First-principles data

formula, symmetry, system, measured, functional, remark, result
CBr3F3Ge, C2/m, at 4 GPa, -, HSE06+D3, -, calculated minimum direct band gap 4.631 eV
orthorhombic AgAlO2, -, [010] axis strained uniaxially by +1%, -, HSE06, -, calculated minimum direct band gap 2.667 eV; median ħω of optical transitions 10.02 eV
orthorhombic Cd3BeS2Te2, Pmm2, -, -, LMBJ, -, calculated minimum direct band gap 1.715 eV
Al5Sb3As2, C2, -, -, DD-RSH-CAM, -, calculated minimum direct band gap 2.118 eV
triclinic C9H5N, P-1, at 0.5 gigapascals, -, HSE06+D3(BJ), -, calculated minimum direct band gap 3.847 eV
hexagonal GeSb4Te7, -, applied [11-20]–[1-100] shear of +6.75%, -, HSE06, -, calculated minimum direct band gap 0.213 eV
monoclinic BaAgN, C2/c, [010] axis strained uniaxially by +1.2%, -, HSE06, -, calculated minimum direct band gap 1.231 eV
ScGe2BiTe5, R3m, -, -, HSE06, -, calculated minimum direct band gap 0.726 eV
Li3NbS2Se2, Cmm2, +1.6% biaxial strain in the (100) plane, -, HSE06, -, calculated minimum direct band gap 3.750 eV
tetragonal ordered Sn0.5Si2.5N4, I-4, in the GeSi5N8 lattice, -, TASK, -, calculated minimum direct band gap 5.355 eV
BaCaAsH, P63mc, on the lattice of BaCaPH, -, LAK, -, calculated minimum direct band gap 2.043 eV
cyclododecasulfur (S), -, -, -, evGW0@r2SCAN, -, calculated minimum direct band gap 4.025 eV
gamma-InSe, R3m, +2.4% biaxial strain in the (10-10) plane, "unstrained InSe (rhombohedral, R3m): smallest direct gap = 1.35 eV", LDA, -, calculated minimum direct band gap 0.247 eV
hexagonal Mg3N2, P6_3/mmc, -, "Mg3N2 (anti-bixbyite, Ia-3): band gap = 2.8 eV", SCAN+rVV10, -, calculated minimum direct band gap 1.933 eV
triclinic C12H8N2Se4, P-1, -, -, r2SCAN+D3(BJ)-ATM, -, calculated minimum direct band gap 0.786 eV
LuTeF, P-1, on the lattice of InTeF, -, HSE06+D3(BJ), -, calculated minimum direct band gap 3.087 eV
monoclinic ordered GaTa0.25Nb0.75O4, C2, [001] axis strained uniaxially by -3.6%, -, GW (G₀W₀@r2SCAN), -, calculated minimum direct band gap 4.970 eV
monoclinic ordered Ga2S1.5SeTe0.5, Cm, in the In4S3Se2Te lattice, -, rev-vdW-DF2, doubtful: the gap is so narrow that the bands may be crossed or inverted, calculated minimum direct band gap 0.113 eV
Rb4NaLiB2P4, Cm, -, -, HSE06, -, calculated minimum direct band gap 2.534 eV; median ħω of optical transitions 5.136 eV
SiCl3, R-3, "-2.4% biaxial strain in the (0001) plane, other dimensions held", -, HSE12, -, calculated minimum direct band gap 6.953 eV
tetragonal CdHfN2, I4_1/amd, -, -, RS-DDH, -, calculated minimum direct band gap 2.378 eV; median ħω of optical transitions 5.773 eV
BaAl2Ga2O7, P63/m, -, -, RS-DDH, -, calculated minimum direct band gap 7.046 eV
trigonal RbTlAg2Te2, P-3m1, in the RbKAg2Te2 lattice, -, r2SCAN, -, calculated minimum direct band gap 0.745 eV
trigonal BiHBrI, P3m1, -, -, HSE06+D3(BJ), -, calculated minimum direct band gap 1.555 eV
tetragonal Ba3ZnAs2O, P4/mmm, -, -, B1WC, -, calculated minimum direct band gap 1.197 eV
Cu2ZnHfSe3Te, Cm, -, -, r2SCAN, -, calculated minimum direct band gap 1.060 eV
orthorhombic SnBr2, Pnma, [001] axis strained uniaxially by -3%, unstrained SnBr2 (Pnma): band gap = 3.4 eV, HSE06, -, calculated minimum direct band gap 3.190 eV
monoclinic C5H11NO5, Cc, at 2 gigapascals, -, DD-r2SCANH, -, calculated minimum direct band gap 9.423 eV
monoclinic SnS, P2_1/m, in the SnSe lattice, "unstrained SnS (orthorhombic, Pnma): smallest direct gap = 1.3 eV (approximate), hole mass = 0.95 m_e (density-of-states)", M06-SX, -, calculated minimum direct band gap 1.852 eV; directionally averaged hole effective mass (harmonic mean) 0.316 m_e
cubic Ca2ScTaO6, Fm-3m, -, -, QSGW, -, calculated minimum direct band gap 6.297 eV
tetragonal KCuIn2Se4, I-42m, -, -, r2SCAN, -, calculated minimum direct band gap 0.153 eV
Ba2HfSe4, I4/mmm, -, -, HSEsol, -, calculated minimum direct band gap 1.284 eV